Simulation summary

## a regular Si-Si bond with added H and Cl near the interface of nitrided SiO2 on Si(001), 1.2 Å into the Si from interface 1
HISS results
remark: one site in one model; not checked against measurements
passivation reaction energy (negative = exothermic) with H2 and Cl2 molecules as reservoirs, EF at mid-gap of Si: -1.03 eV
passivation reaction energy (negative if exothermic) from HCl (Fermi level at mid-gap of Si): -0.01 eV